Simulation summary

formula & symmetry & system & method & remark & result \\
\hline
clean surface of amorphous HfO$_2$ & - & top Hf atom (originally bonded to 5 O) carrying 3 HCOO (the surface has 3 H on its O atoms), 1.19 nm² cell & r2SCAN+rVV10 & a state may be metastable; one patch of a glass that a learned potential made & Bader charge of the Hf atom 2.78 e; total Bader charge of the ligands -2.22 e; outward displacement of the Hf atom 0.84 Å; length of the Hf atom's shortest bond to the surface 2.00 Å; number of the Hf atom's remaining bonds to the surface 4 \\
glassy HfF$_4$ & - & top Hf atom (originally bonded to 6 F), 1.39 nm² cell & r2SCAN+rVV10 & one site of one small amorphous model & Bader charge of the Hf atom 2.89 e; length of the Hf atom's shortest bond to the surface 2.06 Å \\
glassy HfOF$_2$ & - & top Hf atom (originally bonded to 6 F) carrying 3 Cl (the surface has 3 F fewer), 1.39 nm² cell & r2SCAN+rVV10 & one site of one small amorphous model & Bader charge of the Hf atom 2.66 e; total Bader charge of the ligands -1.89 e; outward displacement of the Hf atom -0.05 Å; length of the Hf atom's shortest bond to the surface 1.97 Å; number of the Hf atom's remaining bonds to the surface 3 \\
bare monoclinic HfO2(-111) & - & top Hf atom (originally bonded to 6 O) carrying 3 acac (the surface has 3 H on its O atoms), 1.31 nm² cell & r2SCAN+rVV10 & a state may be metastable; crowded by its periodic images & Bader charge of the Hf atom 2.73 e; total Bader charge of the ligands -2.18 e; outward displacement of the Hf atom 1.83 Å; length of the Hf atom's shortest bond to the surface 1.94 Å; number of the Hf atom's remaining bonds to the surface 3 \\
HfF$_4$(100) with a single HfF$_4$ unit added & - & added Hf atom (originally bonded to 6 F) carrying 1 CH3 (the surface has 1 F fewer), 1.52 nm² cell & r2SCAN+rVV10 & - & Bader charge of the Hf atom 2.75 e; total Bader charge of the ligands -0.49 e; outward displacement of the Hf atom 0.01 Å; length of the Hf atom's shortest bond to the surface 2.05 Å; number of the Hf atom's remaining bonds to the surface 4 \\
ZnSe & - & hafnium replacing zinc (HfZn) & r²SCAN & - & Bader charge of the Hf atom (defect charge +2) 2.06 e \\
monoclinic ordered In$_{0.125}$Al$_{0.875}$N & Cm & hafnium replacing indium (HfIn), an ordered alloy & r²SCAN & - & Bader charge of the Hf atom (defect charge +1) 2.33 e \\